Calculated properties

When Ti4Co2O in Fd-3m (compare: mixture) is calculated with BEEF-vdW, the formation energy in BEEF-vdW is -1.015 eV per atom, the spread of the formation energy over BEEF-vdW's ensemble is 0.099 eV per atom, the spread of the energy above the mixture of its competing phases is 17 meV per atom and the share of the ensemble in which it lies below the mixture of its competing phases is 94 %. When Zr₆CuSn₂ in No. 189 (compare: mixture) is calculated with BEEF-vdW, the formation energy in BEEF-vdW is -0.332 eV per atom, the spread of the formation energy over BEEF-vdW's ensemble is 0.087 eV per atom, the spread of the energy above the mixture of its competing phases is 19 meV per atom and the share of the ensemble in which it lies below the mixture of its competing phases is 7 %.